* TiBeB [Imma]: phonons alone in r²SCAN, at 300 K r2SCAN electron mean free path at 300 K 7.6 nm
* LuHfInN [P6<sub>3</sub>mc]: phonons alone in r²SCAN, at 300 K r2SCAN electron mean free path at 300 K 15.9 nm
* ordered Ba<sub>0.5</sub>Ca<sub>0.5</sub>Ag<sub>5</sub> [P6/mmm]: phonons alone in r²SCAN, at 300 K r2SCAN electron mean free path at 300 K 11.4 nm
* Ti<sub>6</sub>Be<sub>2</sub>C<sub>7</sub> [R-3m]: phonons alone in r²SCAN, at 300 K r2SCAN electron mean free path at 300 K 22.7 nm
* Hf5O2N5 [C2/m]: phonons alone in r²SCAN, at 300 K r2SCAN electron mean free path at 300 K 8.0 nm
* ErPdHg [P-62m]: phonons alone in r²SCAN, at 300 K r2SCAN electron mean free path at 300 K 4.0 nm
* ScNiGa2 [Cmcm]: phonons alone in r²SCAN, at 300 K r2SCAN electron mean free path at 300 K 8.5 nm
* V<sub>2</sub>CH [P-3m1]: phonons alone in r²SCAN, at 300 K r2SCAN electron mean free path at 300 K 8.1 nm
* Sc<sub>6</sub>ZrN<sub>7</sub> [R-3m]: phonons alone in r²SCAN, at 300 K r2SCAN electron mean free path at 300 K 15.8 nm
* Lu<sub>3</sub>Sc<sub>4</sub>MgIr<sub>8</sub> [Pm-3m]: phonons alone in r²SCAN, at 300 K r2SCAN electron mean free path at 300 K 86.2 nm
* MgCuGe [P4/nmm]: phonons alone in r²SCAN, at 300 K r2SCAN electron mean free path at 300 K 14.7 nm
* Ni<sub>3</sub>ZnInGa [P-6m2]: phonons alone in r²SCAN, at 300 K r2SCAN electron mean free path at 300 K 14.2 nm
* Mg<sub>2</sub>Ni<sub>9</sub>Ga<sub>8</sub> [R-3m]: phonons alone in r²SCAN, at 300 K r2SCAN electron mean free path at 300 K 15.4 nm
* Zr<sub>2</sub>BeBN [P6<sub>3</sub>/mmc]: phonons alone in r²SCAN, at 300 K r2SCAN electron mean free path at 300 K 19.5 nm
* HfZr<sub>3</sub>Tl<sub>2</sub>C<sub>2</sub> [P3m1]: phonons alone in r²SCAN, at 300 K r2SCAN electron mean free path at 300 K 15.8 nm
* LiAg<sub>4</sub> [I4/m]: phonons alone in r²SCAN, at 300 K r2SCAN electron mean free path at 300 K 31.5 nm